{"compound": "Ca2Ag4ZnGa3", "space_group": "P-4m2", "system": "neutral Ca vacancy, 30-atom cell, from the pure elements", "method": "PET-OMAD-S (machine-learned potential)", "defect formation energy [eV]": 2.94}
{"compound": "Ca1 Ge2 Rh2", "space_group": "P4/nmm", "method": "PBEsol", "remark": "without LO-TO splitting", "top optical phonon [cm⁻¹]": 268}
{"compound": "polonium", "space_group": "Pm-3m", "method": "PBEsol+SOC", "density of states within about 0.4 eV of the Fermi level [states/eV per atom]": 0.627}
{"compound": "CoAl5", "space_group": "I4/mcm", "system": "neutral Co vacancy, 24-atom cell, Al-rich", "method": "AM05", "remark": "doubtful: it includes the strain energy of another functional's geometry", "defect formation energy [eV]": 1.41}
{"compound": "Np1 Ru2 Si2 (100) surface", "space_group": "I4/mmm", "system": "4.1 Å thick", "method": "PBEsol+SOC", "remark": "doubtful: differences from other cells or methods may come from unequal k-meshes, smearings or other settings", "surface energy [J/m²]": 2.31}
{"compound": "chalcopyrite CdSiSb2", "method": "WC", "calculated smallest direct gap [eV]": 0.174}
{"compound": "Co5Si", "space_group": "P4/mmm", "system": "(110) surface, 9.1 Å film", "method": "r²SCAN", "density of states within about 0.2 eV of the Fermi level [states/eV per atom]": 0.639, "spin polarisation near the Fermi level [%]": -53.16, "largest spin moment on one atom [μB]": 2.063}
{"compound": "Rb2TeCl2Br4", "space_group": "I4/m", "method": "r2SCAN+D4", "remark": "doubtful", "hole mass (harmonic mean over directions) [m_e]": 1.322}
{"compound": "Mn1 Pd9 Sc2", "space_group": "P4/mmm", "system": "Lu atom occupying a Sc lattice site, substitution level 1/4", "method": "r²SCAN", "lattice constant a [Å]": 3.969, "lattice constant c [Å]": 11.87, "mean distance from the doped site to its 12 nearest neighbours [Å]": 2.836, "change in volume per atom [%]": 1.020}
{"compound": "Pt3 S1 Se3 Te2", "space_group": "Cm", "system": "neutral Se on the Te site (site 1 of 2), supercell of 27 atoms", "method": "r2SCAN+D3(BJ)-ATM", "density of states within about 0.4 eV of the Fermi level [states/eV per atom]": 0.216}
{"compound": "Au3 Ba2 Pd1 Zn4", "space_group": "P-4m2", "system": "neutral Au on the Zn site (site 3 of 3), 30-site supercell, all Δμ = 0 relative to the elemental phases", "method": "BEEF-vdW", "remark": "doubtful: it includes the strain energy of another functional's geometry", "defect formation energy [eV]": 0.15}
{"compound": "Ge3 Rh1 Y3", "space_group": "P-1", "method": "PBEsol", "density of states within about 0.4 eV of the Fermi level [states/eV per atom]": 0.565}
{"compound": "C15 Ge1 Si14 W2", "space_group": "Cm", "method": "PBEsol", "density of states within about 0.4 eV of the Fermi level [states/eV per atom]": 0.200}
{"compound": "Hf2 Si2 W1 (101) surface", "space_group": "P4/mbm", "system": "13.0 Å thick", "method": "HISS", "work function [eV]": 3.82}
{"compound": "Cu3PS4", "space_group": "Pmn21", "system": "Si substituting for P, 1 in 8", "method": "r²SCAN", "lattice constant a [Å]": 7.218, "lattice constant b [Å]": 6.295, "lattice constant c [Å]": 6.048, "mean distance from the doped site to its 4 nearest neighbours [Å]": 2.139, "change in volume per atom [%]": 0.218}
{"compound": "Mg2 O3 Zn1", "space_group": "Ama2", "method": "SevenNet-0 (machine-learned potential)", "volume [Å³ per atom]": 15.0}
{"compound": "Ba2SrPd4Bi3", "space_group": "C222", "system": "Cd substituting for Bi (5-fold site), 1 in 9", "method": "HSE06", "density of states within about 0.4 eV of the Fermi level [states/eV per atom]": 0.315}
{"compound": "Ag2 Cd1 Ge1 S2 Te2", "space_group": "C2", "method": "PET-OMat-S (machine-learned potential)", "remark": "doubtful: the cell and its end members may not have kept one structure", "energy of mixing from Ag2CdGeTe4 and Ag2CdGeS4 in the I-4 structure [meV/atom]": 29.11}
{"compound": "Al5 Fe1 Sc1", "space_group": "P4/mmm", "system": "Mo atom occupying a Fe lattice site, substitution level 1/4", "method": "SCAN", "remark": "doubtful: it includes the strain energy of another functional's geometry", "substitution energy [eV]": 1.35}
{"compound": "Be1 Ca2 N2", "space_group": "I4/mmm", "system": "O atom occupying a N lattice site, substitution level 1/10", "method": "DD-r2SCANH", "remark": "doubtful", "net spin moment of the cell [μB]": 0.250, "largest spin moment on one atom [μB]": 0.009}
{"compound": "RbKBi2O4", "space_group": "C2", "system": "(100) surface, 13.1 Å film", "method": "HISS+SOC", "remark": "doubtful: it includes the strain energy of another functional's geometry", "surface energy [J/m²]": 0.39}
{"compound": "D03 Fe3Ni", "method": "LDA", "density of states within about 0.4 eV of the Fermi level [states/eV per atom]": 1.332, "spin polarisation near the Fermi level [%]": -36.24, "largest spin moment on one atom [μB]": 2.482, "magnetocrystalline anisotropy (positive for an easy axis) [meV/atom]": 0.000, "magnetocrystalline anisotropy per volume (positive for an easy axis) [MJ/m³]": 0.000, "orbital moment of the most magnetic element [μB]": 0.051}
{"compound": "Hg1 S2 Se1 Zn2", "space_group": "P3m1", "system": "Mg atom occupying a Hg lattice site, substitution level 1/4", "method": "HSE06", "calculated widest gap near the Fermi level [eV]": 1.993, "calculated gap between filled and empty levels [eV]": 1.993}
{"compound": "Na3Sr3AsSb2", "space_group": "P-62m", "method": "mBJ", "mean electron mass [electron masses]": 0.37}